Compound; Symmetry; Case; Method; Mean distance to the nearest neighbour [Å]; Distance between the film's outermost nuclei [Å]; Shortest distance between two atoms [Å]
As3P; R-3m; (10-11) surface, 16.2 Å film; GGA-PBEsol; 2.405; 13.30; 2.380
Ni3Sn; P63/mmc; (0001) surface, 8.4 Å film; GGA-PBEsol; 2.511; 6.624; 2.480